First-principles data

Al substituting for Si at the (101) twin boundary in C54 TiSi2, 1.24 solute atoms per nm², with a the shortest axis and c the longest
functional: GGA-PBEsol
remark: not checked against measurements
segregation energy from the same sort of site in bulk TiSi2 (negative if bound) at the most stable site: -0.26 eV